Computed values

At the RPBE//rev-vdW-DF2 level, MoOI* on the Si-terminated hexagonal MoSi2(10-11) surface (remark: the same calculation in rev-vdW-DF2 missed its lab check) shows an adsorption energy (negative if bound) of -4.09 eV and a formation energy (against Mo(s), HI(g), H2O(g) and H2(g)) of -1.38 eV. At the ωB97M-V//ωB97X-D3(BJ) level, InCl(NH2)2⁻(g) → In(NH2)2(g) + Cl⁻(g) (remark: not checked against measurements) shows a dissociation energy at 0 K of 1.60 eV. According to hybrid DFT (HSE06), Sb_{i} diffusion in β-gallia (path: the lowest for long-range travel along one line, charge +3) (remark: a rival form or path lies close; not checked against measurements) has a migration volume (positive if pressure raises the barrier) of 9.6 Å³, a slope of the migration barrier with tensile biaxial strain in the (001) plane of -296 meV/% and a slope of the migration barrier with tensile strain under uniaxial stress along [100] of -128 meV/%. At the scalar-relativistic MP2 level, the Be–Co pair (neutral atoms, isolated) (lowest potential curve found, separated-atom asymptote set to zero) (remark: not checked against measurements) shows an interaction energy (0.8 Å apart) of 41.23 eV, an interaction energy (0.9 Å apart) of 24.14 eV, an interaction energy (1.1 Å apart) of 8.550 eV and an interaction energy (1.2 Å apart) of 5.519 eV. According to r²SCAN+rVV10, wurtzite GaN with Ca on 16.7% of the cation sites and Ta on 8.33% of the cation sites (stress-free, one quasi-random Ga36Ca8Ta4N48 cell) (remark: not checked against measurements) has a static permittivity perpendicular to c (at fixed strain) of 10.98 and a static permittivity along c (at fixed strain) of 12.41. According to r²SCAN+rVV10, wurtzite ZnO with Na on 4.17% of the cation sites and compensating vacancies on 2.08% of the O sites (zero stress, one Zn46Na2O47 special quasirandom structure (SQS)) has a mean Born effective charge of Zn (perpendicular to c) of 2.07 e, a mean Born effective charge of Zn (along c) of 2.10 e, a mean Born effective charge of Na (perpendicular to c) of 1.04 e, a mean Born effective charge of Na (along c) of 1.10 e, a mean Born effective charge of O (perpendicular to c) of -2.07 e and a mean Born effective charge of O (along c) of -2.10 e. At the DFT (r2SCAN) level, H_i in a-In-Ga-Zn-O (In:Ga:Zn = 2:1:1) (model 1 (171 atoms/cell), Fermi level at EC, reservoir ½H2) (remark: a learned potential made the glass; not checked against measurements) shows a formation energy at the most stable site (charge +1) of -1.24 eV and a formation energy at the most stable site (charge -1, counting only the hydride at -1) of 0.95 eV. According to CCSD(T)//ωB97X-D3(BJ), the reaction MoO2(NH2)(g) + e⁻ → MoO2⁺(g) + NH2⁻(g) + e⁻ (remark: not checked against measurements; some of this molecule's thresholds have a large triples correction) has a thermochemical threshold energy at 0 K of 12.00 eV. According to PBE0-D3(BJ)//ωB97X-D3(BJ), the gas-phase dissociative electron attachment e⁻ + CHFI → CHI⁻ + F (remark: not checked against measurements) has a thermochemical threshold energy at 0 K of 3.19 eV. According to ωB97M-V//PBE0-D3(BJ), the gas-phase reaction Mo(PF3)6 → Mo(PF3)5 + PF3 (remark: this method missed its lab check) has a bond dissociation enthalpy at 298 K of 180.4 kJ/mol, a Gibbs energy of reaction at 298 K and 1 bar of 119 kJ/mol, a Gibbs energy of reaction at 500 K and 1 bar of 75 kJ/mol and a Gibbs energy of reaction at 700 K and 1 bar of 32 kJ/mol. At the ωB97M(2)//PBE0-D3(BJ) level, the gas-phase reaction SiH3(NMe2) + HF → SiH3F + HNMe2 (remark: not checked against measurements; the barrier from the reactants' complex may be much higher) shows an activation enthalpy at 298 K (one step, from separated reactants) of 4.9 kJ/mol. According to rev-vdW-DF2, the band of the rock of CH3 bonded to C (mixed with the C-C stretch of CH3 bonded to C; the 3rd highest in wavenumber of 4 such; 6 modes per cell) at the reacting site after the step O-H* + Mo(NtBu)2(NMe2)2 → O-Mo(NtBu)2(NMe2)* + HNMe2 on α-cristobalite SiO2(101) with a single-silanol density of 4.9 nm⁻² (1.6 nm² surface cell) (remark: not checked against measurements; the product may have lower forms) has an infrared intensity (per cell, field normal to the surface) of 2.2 km/mol. According to DD-PBE0, a peroxide-type STH defect (q = +2) in a-InGaZnO (In/Ga/Zn = 3/1/2) (remark: a learned potential made the glass; not checked against measurements, and a related check on crystals missed) has a standard deviation over sites at the top of the valence band of the transition level (+2/0) of 0.15 eV and a standard deviation over sites at the top of the valence band of the transition level above valence band (+2/0) of 0.11 eV. According to r²SCAN with HSE06 band edges, a Ti dopant on a Zr site in ordered Hf0.5Zr0.5O2 (Cmmm) (best-case growth conditions for incorporation, μ_Ti = -7.8 eV and μ_Zr = -9.04 eV with the elemental standard states as zero) (remark: the host itself is unstable; the chemical potentials are unsure; not checked against measurements) has a formation energy with Fermi level at valence band top (charge +2) of -0.46 eV, a formation energy with Fermi level at valence band top (charge 0) of 0.18 eV, a formation energy with Fermi level at valence band top (charge -1) of 4.03 eV, a formation energy with Fermi level at valence band top (charge -2) of 8.94 eV and a formation energy with Fermi level in mid gap of 0.18 eV. According to r²SCAN+rVV10, Sc-substituted wurtzite GaN (16.7% cation-site substitution) (zero external stress, random alloy modelled by one Ga40Sc8N48 SQS, no domain walls) has a clamped-ion piezoelectric constant e33 of -0.89 C/m², an internal-strain part of the piezoelectric constant e33 of 2.10 C/m² and a clamped-ion elastic constant C33 of 408 GPa. According to rev-vdW-DF2, one tungsten atom incorporated on the titanium sublattice of Ti5Si3 at 0.2 Å below the Si/Ti-terminated (0001) face has a height of W above the clean surface's top atoms of -0.52 Å, a displacement of W from the lattice site of 0.52 Å, a distance from W to the nearest Si of 2.55 Å, a distance from W to the nearest Ti of 2.69 Å, a Bader charge of W of -0.52 e and a largest displacement of a host atom of 0.11 Å.